DFT results

[LDA] InAlPSb in P2_1/m, no. 11: density of states N(E) averaged over approximately EF ± 0.2 eV = 0.338 states/eV per atom
[PBEsol] Zr5TaGe4 in P4/m, no. 83, +1% (001) biaxial strain (remark: doubtful: the k-mesh, or the interpolation on it, may be too coarse): density of states N(E) averaged over approximately EF ± 0.2 eV = 0.640 states/eV per atom